{"compound": "NaCdSb", "space_group": "Pnma", "method": "r2SCAN", "lowest ω_opt(Γ) (< 0 if imaginary) [1/cm]": 40.26}